Simulation summary

1. fragmentation of surface-bound Rh(CH2CHCH2)(CO)2 into surface-bound Rh(CH2CHCH2)(CO) and CO on the (211) face of rhodium initially covered by 7.5 CO/nm², lateral cell area: 1.07 nm²: harmonic transition-state theory on r2SCAN+rVV10//rev-vdW-DF2 (remark: the same calculation in rev-vdW-DF2 missed its lab check on clean surfaces' barriers; the slab's lower magnetic state isn't used; may be too fast, as any rise to the separated fragments isn't counted) common logarithm of the reaction probability per surface collision from the gas phase at 300 °C, layer blocking not included 0.0
2. splitting of Al(CH3)2Cl* into Al(CH3)Cl* and CH3* on the aluminum-terminated (110) face of Al3Ta already carrying 8.6 adsorbed chlorine atoms per square nanometer, lateral cell area: 1.4 nm²: harmonic transition-state theory on RPBE//rev-vdW-DF2 (remark: the layer has a lower arrangement that the search missed; the surface itself rearranges; may include a further rebuilding of the surface; no saddle, and the path may rise further; may be too fast, as any rise to the separated fragments isn't counted) common logarithm of the reaction probability per surface collision from the gas phase at 300 °C, layer blocking not included -31.5
3. reaction Ir(C2H4)2(Cp)* → Ir(C2H4)2* + (Cp)* on Ir(211) precovered with 7.7 NH per nm², lateral cell area: 1.82 nm²: harmonic transition-state theory on r2SCAN+rVV10//rev-vdW-DF2 (remark: the same calculation in rev-vdW-DF2 missed its lab check on clean surfaces' barriers; may be too fast, as any rise to the separated fragments isn't counted) common logarithm of the reaction probability per surface collision from the gas phase at 300 °C, layer blocking not included 0.0
4. reaction Ni(tmeda)Cl2* → Ni(CH3N(CH2)CH2CH2N(CH3)CH3)Cl2* + H* on Al/Ni-terminated NiAl(110) precovered with 11.0 H per nm², 1.64 nm² cell, tmeda: tetramethylethylenediamine: harmonic transition-state theory on RPBE//rev-vdW-DF2 (remark: any barrier to entering the layer is left out; may be too fast, as any rise to the separated fragments isn't counted; may be bound too weakly, as this method favours another spin) common logarithm of the reaction probability per surface collision from the gas phase at 300 °C, layer blocking not included -20.8
5. the reaction Al(CH3)3* → Al(CH3)2* + CH3* on Ru(10-15) precovered with 5.9 Al per nm², 1.35 nm² cell: harmonic transition-state theory on r2SCAN+rVV10//rev-vdW-DF2 (remark: the same calculation in rev-vdW-DF2 missed its lab check on clean surfaces' barriers; no saddle, as the path falls straight to the products; may be too fast, as any rise to the separated fragments isn't counted; further bonds break past the saddle) log₁₀ of the surface reaction probability per collision from the gas phase at 300 °C 0.0
6. reaction Sc(Me-amd)Cp2* → Sc(cyclo[CCHCHCHCH])(Me-amd)(Cp)* + H* on Al/Sc-terminated Al3Sc(111) precovered with 2.0 (Cp) per nm², 2.03 nm² cell, Me-amd: N,N'-dimethylacetamidinate: harmonic transition-state theory on rev-vdW-DF2 (remark: this method missed its lab check on clean surfaces' barriers; any barrier to entering the layer is left out; may be too fast, as any rise to the separated fragments isn't counted) common logarithm of the reaction probability per surface collision from the gas phase at 300 °C, layer blocking not included -7.7
7. the reaction MoCp(CO)2(NO)* → Mo(CO)2(NO)* + (Cp)* on Mo(110) precovered with 9.1 CO per nm², 1.75 nm² cell: harmonic transition-state theory on r2SCAN+rVV10//rev-vdW-DF2 (remark: the same calculation in rev-vdW-DF2 missed its lab check on clean surfaces' barriers; a lower path may have been missed; any barrier to entering the layer is left out; only an estimate, as no saddle converged; may be too fast, as any rise to the separated fragments isn't counted) common logarithm of the reaction probability per surface collision from the gas phase at 300 °C, layer blocking not included 0.0
8. reaction Cu(P(CH3)3)(Cp)* → Cu(cyclo[CCHCHCHCH])(P(CH3)3)* + H* on Al-terminated θ-CuAl2(001) precovered with 6.6 CH3 per nm², lateral cell area: 1.83 nm²: harmonic transition-state theory on optB88-vdW//rev-vdW-DF2 (remark: the same calculation in rev-vdW-DF2 missed its lab check on clean surfaces' barriers; the layer rearranges into a higher form than its reference, and a lower one may exist; may be too fast, as any rise to the separated fragments isn't counted) common logarithm of the reaction probability per surface collision from the gas phase at 300 °C, layer blocking not included -7.4
9. reaction MoCl4* → MoCl3* + Cl* on Si-terminated tetragonal MoSi2(112) precovered with 6.5 CH3 per nm², lateral cell area: 1.24 nm²: harmonic transition-state theory on rev-vdW-DF2 (remark: this method missed its lab check on clean surfaces' barriers; the layer has a lower arrangement that the search missed; the surface itself rearranges; the layer rearranges into a higher form than its reference, and a lower one may exist; may include a further rebuilding of the surface; may be too fast, as any rise to the separated fragments isn't counted) common logarithm of the reaction probability per surface collision from the gas phase at 300 °C, layer blocking not included -2.5
10. reaction AlH3(N(CH3)3)* → AlH3* + N(CH3)3* on Al/Ir-terminated IrAl(110) precovered with 3.9 Al per nm², lateral cell area: 1.02 nm²: harmonic transition-state theory on optB88-vdW//rev-vdW-DF2 (remark: the same calculation in rev-vdW-DF2 missed its lab check on clean surfaces' barriers; the barrier may be far too high, as the path may not begin at the reactant's lowest pose; only an estimate, as no saddle converged; may be too fast, as any rise to the separated fragments isn't counted) log₁₀ of the surface reaction probability per collision from the gas phase at 300 °C 0.0
11. the reaction SiH3N(CH3)2* → N(CH3)2* + SiH3* on Si-terminated NbSi2(10-12) precovered with 3.9 CH3O per nm², 1.53 nm² cell: harmonic transition-state theory on rev-vdW-DF2 (remark: this method missed its lab check on clean surfaces' barriers; only an estimate, as no saddle converged; may be too fast, as any rise to the separated fragments isn't counted; further bonds break past the saddle) common logarithm of the reaction probability per surface collision from the gas phase at 300 °C, layer blocking not included 0.0
12. SiH3Cl* → SiH3* + Cl* step on Ni-terminated δ-Ni2Si(100), indexed with b < a < c, at an Si precoverage of 13.4 nm⁻², lateral cell area: 1.05 nm²: harmonic transition-state theory on RPBE//rev-vdW-DF2 log₁₀ of the surface reaction probability per collision from the gas phase at 300 °C -10.8
13. cleavage of Ti(CH3)Cl3* into Ti(CH2)Cl3* + H* on a C54-type TiSi2(111) slab terminated by Si and pre-covered by 17.6 H per nm², lateral cell area: 1.36 nm²: harmonic transition-state theory on optB88-vdW//rev-vdW-DF2 (remark: the same calculation in rev-vdW-DF2 missed its lab check on clean surfaces' barriers; the layer has a lower arrangement that the search missed; the surface itself rearranges; the layer rearranges into a higher form than its reference, and a lower one may exist; the search may have missed a lower arrangement of the layer; may include a further rebuilding of the surface; may be too fast, as any rise to the separated fragments isn't counted) common logarithm of the reaction probability per surface collision from the gas phase at 300 °C, layer blocking not included -14.1
14. SiH3Cl* → SiH3* + Cl* on TaSi2(10-12), Si-terminated, 7.9 CH3 nm⁻² precoverage, lateral cell area: 1.53 nm²: harmonic transition-state theory on r2SCAN+rVV10//rev-vdW-DF2 (remark: the same calculation in rev-vdW-DF2 missed its lab check on clean surfaces' barriers; the layer has a lower arrangement that the search missed; the barrier may be far too high, as the path may not begin at the reactant's lowest pose; the saddle has no imaginary mode on a rigid slab; the surface itself rearranges; further bonds break past the saddle) common logarithm of the reaction probability per surface collision from the gas phase at 300 °C, layer blocking not included -10.4
15. reaction AlH3(N(CH3)3)* → AlH3* + N(CH3)3* on Al/Co-terminated CoAl(110) precovered with 17.6 Co per nm², lateral cell area: 0.91 nm²: harmonic transition-state theory on r2SCAN+rVV10//rev-vdW-DF2 (remark: the same calculation in rev-vdW-DF2 missed its lab check on clean surfaces' barriers; the barrier may be far too high, as the path may not begin at the reactant's lowest pose; the energy of spin polarization is rev-vdW-DF2's; the path may rise further; only an estimate, as no saddle converged; the slab's lower magnetic state isn't used; may be too fast, as any rise to the separated fragments isn't counted; further bonds break past the saddle) log₁₀ of the surface reaction probability per collision from the gas phase at 300 °C -4.0
16. reaction TiI4* → TiI3* + I* on Al-terminated γ-TiAl(110) precovered with 17.5 Al per nm², lateral cell area: 1.37 nm²: harmonic transition-state theory on RPBE//rev-vdW-DF2 (remark: may be too fast, as any rise to the separated fragments isn't counted; DFT didn't follow the whole path) log₁₀ of the surface reaction probability per collision from the gas phase at 300 °C -0.6